Simulation summary

rhombohedral SrPtF6 (No. 148) by r2SCAN shifted to the HSE06 gap => refractive index at long wavelengths 1.57, electronic permittivity 2.47, refractive index at 589 nm 1.59, birefringence at long wavelengths 0.019, birefringence at 589 nm 0.020, Abbe number 52
Hf2CoCu (P4/mmm) by DFT-r2SCAN => magnetisation 0.080 T, spin polarisation at Fermi level -4 %